DFT results

GaN(10$\bar{1}$0):OH,H (one OH per top Ga, one H per top N) + 8.1 HCl nm⁻², 0.99 nm² surface cell by r²SCAN+rVV10 (remark: a rebuilt layer, which a real surface needn't reach; from a provisional projection) -> mean Cl-Ga ICOHP (added Cl bonded to 1 Ga) -6.57 eV, mean Cl-Ga bond order ICOBI (added Cl bonded to 1 Ga) 0.84